Calculated properties

crystal  case  theory  remark  result
unsupported 6-cation-layer Hf0.5Zr0.5O2 (101) slab cleaved from the tetragonal P42/nmc phase  indexed on a 3.6 × 3.6 × 5.2 Å cell, Hf and Zr in alternate planes, bare, doped with 1 La for Hf and 1 interstitial H per 45 Å² cell, dopants in the second cation layer  r²SCAN on r²SCAN+rVV10 geometries  not checked against measurements; the doped film is only metastable  solution energy (taking up hexagonal La2O3 and H2O and giving off monoclinic HfO2) -0.180 eV per La; change on doping in the vacuum-level step (face near the dopants minus far face) 0.03 eV
amorphous gallium-zinc oxide (1:2 Ga:Zn)  Zn atom (bonded to 4 O; 2.62 Å from the defect) at an O vacancy holding one H (charge -1; as H on metal; the missing O was bonded to 2 Ga and 2 Zn; nearest metals Ga at 1.8 Å, Zn at 2.6 Å, Zn at 2.8 Å, Zn at 3.3 Å and Zn at 3.4 Å)  r2SCAN  not checked against measurements; a learned potential made the glass; metals trap two of the electrons, and in HSE06 such forms are almost never as stable as charge +1; includes a lasting rearrangement of the glass; without the cell's charged background, about 0.2 eV higher per unit of positive charge; with the core hole its sign may differ  initial-state Zn 1s binding-energy shift (relative to its element's mean in the defect-free film) 0.10 eV; initial-state Zn 1s binding-energy shift (relative to the same atom without the defect) 0.14 eV
bare Mo(110)  reaction Mo(CO)6 → Mo(CO)5* + CO* at a full inhibitor layer of pyrrole (bound by pyrrole → C4H4N* + ½ H2; 4.6 per nm²), 1.54 nm² cell  r²SCAN+rVV10  not checked against measurements; a structure isn't fully relaxed; from a constrained structure, not a true saddle  transition-state energy (relative to the separated reactants) 3.19 eV; activation barrier (from the adsorbed state) 3.78 eV; shift of the transition-state energy by the inhibitor (inhibited less uninhibited surface, each at its best site) 8.50 eV
clean NiAl (110) facet  HfCl4 adsorbed, 0.92 nm² cell, gas at 10 Pa  transition-state theory on r²SCAN+rVV10  not checked against measurements  log10 of the equilibrium fractional coverage by the intact molecule, ignoring reactions (250 °C) 0.0
hydroxylated α-cristobalite SiO2(101) with 4.9 single silanols per nm²  reaction O-H* + SiMe3(NMe2) + H2O → O-SiMe3* + HNMe2 + H2O (first ligand exchange), 1.63 nm² cell  r²SCAN+rVV10  -  zero-point correction to the activation barrier (from an intermediate) 0.05 eV; zero-point correction to the transition-state energy (relative to the separated reactants) 0.17 eV; zero-point correction to the co-adsorption energy of both molecules before reaction 0.12 eV; zero-point correction to the reaction energy (from the separated reactants to the separated products) 0.05 eV
HF adsorbed on Si0.5Ge0.5(100)-(2×1), with one H on each dimer atom  coverage 0.82 per nm², intact  r²SCAN+rVV10  one random arrangement of the alloy  net Bader charge on the adsorbate -0.05 e; vacuum level shift on adsorption 0.04 eV
corundum (Al2O3)  complex of interstitial H and Al-site Ge, charge 0, atom: O with 3 Al at 1.89 to 1.98 Å and 1 Ge at 2.04 Å, 2.0 Å from the defect  r²SCAN ΔSCF  such values missed their lab check  core-level O 1s binding-energy shift (relative to the perfect crystal) 0.10 eV; initial-state part of the O 1s shift (relative to the perfect crystal) 0.49 eV; final-state (screening) part of the O 1s shift (relative to the perfect crystal) -0.39 eV
rhombohedral AlLaO3  V_{O}-mediated N_{O} diffusion, path: the lowest for long-range travel, charge +1  PBEsol  rough, as the host's stress is far from linear; a rival form or path lies close; an unconfirmed saddle; not checked against measurements  lowest principal value of the saddle's elastic dipole less the ground state's orientation average (positive if it expands the crystal) -4.3 eV; middle principal value of the saddle's elastic dipole less the ground state's orientation average (positive if it expands the crystal) 6.8 eV; highest principal value of the saddle's elastic dipole less the ground state's orientation average (positive if it expands the crystal) 10.9 eV
fragmentation of gaseous InF2I⁺ to InFI⁺ and a neutral F atom  -  ωB97M-V//ωB97X-D3(BJ)  not checked against measurements  dissociation energy at 0 K 2.34 eV
gas-phase reaction WH5 → WH4 + H  -  ωB97M-V//PBE0-D3(BJ)  not checked against measurements  bond dissociation enthalpy at 298 K 223.4 kJ/mol; Gibbs energy of reaction at 298 K and 1 bar 196 kJ/mol; Gibbs energy of reaction at 500 K and 1 bar 176 kJ/mol; Gibbs energy of reaction at 700 K and 1 bar 155 kJ/mol
InGaZnO4 (amorphous)  Zn atom (bonded to 4 O; 3.58 Å from the defect) at interstitial H (charge -1; as a hydroxyl; nearest metals Ga at 2.2 Å, Zn at 2.4 Å, Ga at 2.4 Å, In at 2.9 Å and Ga at 3.0 Å)  r2SCAN  not checked against measurements; a learned potential made the glass; metals trap two of the electrons, and in HSE06 such forms are almost never as stable as charge +1; includes a lasting rearrangement of the glass; without the cell's charged background, about 0.2 eV higher per unit of positive charge; with the core hole its sign may differ  initial-state Zn 1s binding-energy shift (relative to its element's mean in the defect-free film) -0.24 eV; initial-state Zn 1s binding-energy shift (relative to the same atom without the defect) -0.49 eV
gaseous ZnCl2(PH3)  name: dichloro(phosphine)zinc  binary-encounter-Bethe (BEB) theory on Hartree-Fock orbitals with an ωB97M-V threshold  not checked against measurements  peak total electron-impact ionization cross section 13.4 Å²; electron energy at the peak of the ionization cross section 70 eV